Calculated properties

SiClI2 adsorbed on Si-terminated C54-TiSi2(111) was studied in rev-vdW-DF2, where its shortest adsorbate-to-substrate Si–Ti bond distance equals 2.57 Å, its minimum Si(ads)-Si(surf) bond distance equals 2.79 Å, its shortest adsorbate-to-substrate I–Si bond distance equals 3.03 Å, its chlorine–silicon bond length in the adsorbate equals 2.12 Å and its longest Si-I bond length in the adsorbate equals 2.63 Å.

adsorbed SiH3 on clean TiN(100) (non-dissociative adsorption, θ = 0.86 nm⁻²) was studied in vdW-DF2, where its shortest Si(adsorbate)-Ti(surface) bond length equals 2.70 Å.